| Crystal | Space group | System | Theory | Remark | Result |
|---|---|---|---|---|---|
| Ti4NO | I4_1md | - | HSE | - | density of states within about 0.4 eV of the Fermi energy 0.381 states/eV per atom |
| MgMnCo2 | R-3m | on the lattice of MgMnRh2 | HSE | - | density of states within about 0.4 eV of the Fermi energy 0.339 states/eV per atom; spin polarisation near the Fermi level -20.20 %; largest atomic spin magnetic moment 4.375 μ_B |
| NbVReMoB4 | Amm2 | ε_biax = +0.5% in the (100) plane | rMS-RPBEl | - | density of states within about 0.4 eV of the Fermi energy 0.428 states/eV per atom |
| BaMoAsO6 | P312 | - | GGA-PBEsol | - | density of states within about 0.4 eV of the Fermi energy 0.198 states/eV per atom; spin polarisation near the Fermi level 1.20 %; largest atomic spin magnetic moment 0.062 μ_B |
| MgCu5S5Se | P3m1 | - | r²SCAN+D4 | - | density of states within about 0.4 eV of the Fermi energy 0.669 states/eV per atom |
| TaMoRu2Ni2Si6 | Cm | - | LAK | - | density of states within about 0.4 eV of the Fermi energy 0.362 states/eV per atom |
| NiSb4Te7 | P-3m1 | at 8 GPa | r²SCAN | doubtful: the average over energy may be far from the value at the Fermi level itself, and can even change the other way | density of states within about 0.4 eV of the Fermi energy 0.425 states/eV per atom |
| ZrTiTa12W2 | Fm-3 | +2% uniaxial strain along [110] | r²SCAN | - | density of states within about 0.4 eV of the Fermi energy 0.905 states/eV per atom; strain energy per atom 3.117 meV per atom; axial stress under uniaxial loading (tensile positive) 2.755 GPa |
| CmPd3 | Pm-3m | - | HSEsol | - | density of states within about 0.4 eV of the Fermi energy 0.238 states/eV per atom; largest atomic spin magnetic moment 6.795 μ_B |
| Ta3WTi2C6 | P-3m1 | ε_[11-20] = +0.5%, uniaxial | r²SCAN+rVV10 | - | density of states within about 0.4 eV of the Fermi energy 0.314 states/eV per atom; strain energy per atom 0.440 meV per atom; axial stress under uniaxial loading (tensile positive) 2.516 GPa |
| Ag12Sn2BiP | I4/mmm | - | BEEF-vdW | - | density of states within about 0.4 eV of the Fermi energy 0.290 states/eV per atom |
| MoS2 | Pa-3 | at 2 GPa | mBEEF | - | density of states within about 0.4 eV of the Fermi energy 0.104 states/eV per atom; largest atomic spin magnetic moment 2.147 μ_B |
| Fe2Pt3Ni7 | C2/m | - | r²SCAN+rVV10 | - | density of states within about 0.4 eV of the Fermi energy 0.746 states/eV per atom; spin polarisation near the Fermi level -59.40 %; largest atomic spin magnetic moment 3.312 μ_B |
| SrLaZn2Si2 | P-3m1 | - | r²SCAN | - | density of states within about 0.4 eV of the Fermi energy 0.352 states/eV per atom |
| IrRh3Al12 | Imm2 | - | BEEF-vdW | - | density of states within about 0.4 eV of the Fermi energy 0.226 states/eV per atom |
| Ag12AuIn3 | P4/mmm | - | SOGGA | - | density of states within about 0.4 eV of the Fermi energy 0.295 states/eV per atom |